DFT results

Formula & Symmetry & Case & observed & Method & Remark & Result \\
\hline
U$_2$N$_2$Te (101) & I4/mmm & 3.7 Å slab & - & r²SCAN & doubtful: it includes the strain energy of another functional's geometry & specific surface energy 1.08 J m⁻² \\
rock-salt GaN (110) & Fm$\bar{3}$m & 13.4 Å slab & GaN (P63mc): work function = 4.1 eV & PBEsol & - & workfunction 4.74 eV \\
SiSn & Pmm2 & neutral vacant Si site (Va$_{\mathrm{Si}}$) (site 6 of 6), in the silicon-rich limit, using a cell of 24 atoms & - & HSE06 & doubtful: it includes the strain energy of another functional's geometry & defect formation energy 3.28 eV \\
BeO & P6$_3$/m & - & BeO (P63mc): band gap = 10.5 eV (300 K, average over anisotropy) & HSE06 & - & calculated largest eigenvalue gap in the neighborhood of the Fermi level 8.269 eV; calculated E$_{gap}$ (HOMO-LUMO) 8.269 eV \\
ZrRh$_5$Al$_4$ & - & (101) thin film, approximately 9 Å thick, indexed in the ordered unit cell, with Mg on the outermost Al sites & - & HSEsol & - & near-Fermi-level density of states (DOS, window half-width ≈ 0.2 eV) 0.287 states/eV per atom \\
W$_2$MoGe$_2$Si$_4$ (110) & I4mm & 4.6 Å slab & - & HSE06 & - & near-Fermi-level density of states (DOS, window half-width ≈ 0.2 eV) 0.486 states/eV per atom \\
Be$_3$Mn$_4$Si$_3$O$_{12}$S & P$\bar{4}$3n & - & - & PBEsol & not the ground state & total magnetic moment per atom 0.87 Bohr magnetons per atom \\
IrAl$_3$ & P6$_3$/mmc & In-for-Ir substitution (In$_{\mathrm{Ir}}$), doped with 25% indium & - & TM & - & near-Fermi-level density of states (DOS, window half-width ≈ 0.4 eV) 0.228 states/eV per atom \\
V$_5$RuSi$_2$ & P$\bar{4}$m2 & neutral vacant Ru site (Va$_{\mathrm{Ru}}$), 32 atoms per supercell & - & LDA & - & near-Fermi-level density of states (DOS, window half-width ≈ 0.4 eV) 0.799 states/eV per atom \\
In$_5$Te$_6$ & C2/m & neutral vacant Te site (Va$_{\mathrm{Te}}$) (site 2 of 2), 33 atoms per supercell & - & HSE06 & - & near-Fermi-level density of states (DOS, window half-width ≈ 0.4 eV) 0.248 states/eV per atom \\
ZnSeF (100) & C2 & 17.0 Å slab & - & r2SCAN+D3(BJ)-ATM & - & EA 4.32 eV \\
Al & I4/mmm & V substituting for Al, 1 in 36 & - & LAK & doubtful: it includes the strain energy of another functional's geometry & substitution energy -0.67 eV \\
CaYSe$_2$F & P4/nmm & neutral Y-on-Ca antisite defect (Y$_{\mathrm{Ca}}$), 30 atoms per supercell & - & HSE06 & - & calculated largest eigenvalue gap in the neighborhood of the Fermi level 0.505 eV; calculated E$_{gap}$ (HOMO-LUMO) 0.000 eV \\
Pt$_2$PdF$_9$ & P321 & neutral Pt interstitial (Pt$_{\mathrm{i}}$), 36 atoms per supercell & - & PBEsol & doubtful: a missing or small moment may come from starting with too little spin, or none & near-Fermi-level density of states (DOS, window half-width ≈ 0.4 eV) 0.385 states/eV per atom \\
CoNiCu$_3$ (11$\bar{2}$0) & R3m & 6.2 Å slab & - & AM05 & - & near-Fermi-level density of states (DOS, window half-width ≈ 0.2 eV) 0.933 states/eV per atom; spin polarization ratio near the Fermi energy -52.67 %; largest atomic spin magnetic moment 1.859 μ_B \\
CoAgAl$_2$ (110) & Fm$\bar{3}$m & 4.2 Å slab & - & TASK & - & near-Fermi-level density of states (DOS, window half-width ≈ 0.2 eV) 0.668 states/eV per atom \\